Task: estimate the perturbation theory (r2SCAN+U) result for Cu₄GeO₄ in I4̄m2 (temperature: 300, bands: hse06, carriers: holes, doping: 19).
Answer: high-frequency dielectric constant ε∞ used in the AMSET calculation 4.6